vdW-DF-C09 predicts that N$_{3}$RuWZr (space group P-6, hexagonal) (same cell size and shape as TaZrRuN$_{3}$) has an electronic density of states near the Fermi level (within about 0.2 eV) of 0.728 states/eV per atom.